Computed values

According to r2SCAN+U, MnB2O4 (Ama2) has a mean atomic volume of 8 Å3/atom.